Simulation summary

(001)-oriented Mn2SiGe surface (space group P2_1, #4), d_slab = 13.8 Å | DFT-PBEsol | theoretical energy band gap: 0.00 eV
CrMnTe2 (space group R3m) | DFT (LDA) | theoretical energy band gap: 0.00 eV
Pb2Si3Ge (space group P-6m2, #187) | DFT-PBE | theoretical energy band gap: 0.00 eV
Bi2Sb2SeTe5 (space group Cm, #8), two-dimensional crystal, 2-layer | HSE06@PBE | theoretical energy band gap: 0.61 eV
zincblende aluminum arsenide (space group F-43m, #216) | DFT-PBE | theoretical energy band gap: 1.49 eV; vs experiment: band gap = 2.2 eV (0 K)
Hf2CrN3 (space group P-3m1, #164) | RPBE | theoretical energy band gap: 0.00 eV
Y2Sc2In3N7 (space group Imm2, #44) | HSEsol | theoretical energy band gap: 2.22 eV
BiSbTe3 (space group P2/m, #10), two-dimensional crystal, 2-layer | DFT (LDA) | theoretical energy band gap: 0.46 eV
Zn4SeTe3 (space group Cm) | HSE06+D3(BJ) | theoretical energy band gap: 1.55 eV
cadmium silicon arsenide (CdSiAs2) (space group R3m, #160) | DFT (LDA) | theoretical energy band gap: 0.00 eV; vs experiment: CdSiAs2 (chalcopyrite, I-42d): band gap = 1.55 eV (298 K, direct)
K5Ba2Sb3, thin film exposing the (100) face, film thickness ~9 Å, plane indexed on the ordered lattice, Rb replacing the outermost K atoms | HSE06+D3(BJ)-ATM | theoretical energy band gap: 0.00 eV
thortveitite-type indium germanate (space group C2/m, #12) | HSE06@PBE | theoretical energy band gap: 3.44 eV; vs experiment: band gap = 4.43 eV